crystal & symmetry & theory & remark & ΔE_f [eV atom⁻¹] \\
\hline
Sr2Sn2SeS3 & I4/mmm & r2SCAN & - & -1.42 \\
PdCo & P4/nmm & HSE06 & doubtful: it includes the strain energy of another functional's geometry & -0.12 \\